Simulation summary

cubic yttrium oxide; SevenNet-0 (machine-learned potential); formation energy: -3.59 eV per atom; vs experiment: formation enthalpy -455.4 kcal/mol, or -3.95 eV/atom (cubic, 298 K)
HfNbCN (P3m1), on the lattice of VNbCN; PBE; mean distance to the nearest neighbour: 2.137 Å; mean distance from the Hf site to its 6 nearest neighbours: 2.174 Å